Computed values

| compound | case | method | IAO charge on Sn [e] | mean intrinsic atomic orbital charge per malonate ligand [e] |
|---|---|---|---|---|
| aqueous [Sn(C3H2O4)2]²⁻ ion | seesaw, singlet, ligand bound by 4 carboxyl O; ligand, in any protonation state: malonate | ωB97M-V/SMD//B3LYP-D4 with no outer waters | 1.07 | -1.54 |